[r²SCAN+U] Nb1 O8 V3 in Cm, No. 8: shear modulus = 56 GPa, tensile modulus = 151 GPa